Calculated properties

[r²SCAN+U] CuO2Yb (R-3m, rhombohedral): cell volume per atom = 14.7 Å³ per atom
[r²SCAN] O12Tb4Ti3 (R-3, rhombohedral) (remark: 4f levels left out): theoretical minimum vertical gap between the valence and conduction bands = 3.27 eV